Computed values

1. monoclinic Ga5AlP4As2 (space group Cm): PET-OMat-S+D3(BJ) (machine-learned potential) Hill shear modulus 46.13 GPa, aggregate Young's modulus Y (VRH) 115.4 GPa, Poisson's ratio (Voigt–Reuss–Hill average) 0.251, estimated Vickers hardness (empirical correlation) 6.966 GPa, polycrystalline longitudinal sound velocity 5.696 km/s, transverse sound velocity vt of the polycrystalline aggregate 3.286 km/s